DFT results

| formula | symmetry | system | measured | functional | n at 589 nm including e–h interaction |
|---|---|---|---|---|---|
| ZrGeO4 (zirconium germanate) | No. 65 | biaxial ε∥ = -0.8%, (010) plane | - | HSE06+BSE | 2.125 |
| 4H-ZnS | P63mc | -1.2% uniaxial strain along [11-20] | unstrained ZnS (β, F-43m): refractive index = 2.36 (single crystal, at 600 nm) | HSE06+BSE | 2.562 |
| O4SiSn | No. 65 | biaxial ε∥ = -4.5%, (001) plane | - | G0W0+BSE | 1.866 |
| AcScTeO6 | P312 | +2% uniaxial strain along [0001] | - | HSE06+BSE | 2.008 |